Ge(111) terminated with 1 ML H (one per top Ge atom) and carrying an extra 1.6 H/nm², periodic surface cell, 1.25 nm² in area | HSE06//r2SCAN+rVV10 (remark: a rebuilt layer, which a real surface needn't reach; r2SCAN+rVV10 missed its lab check on level shifts) | highest occupied level of the slab's upper half (relative to vacuum) -4.86 eV | lowest unoccupied level of the slab's upper half (relative to vacuum) -3.62 eV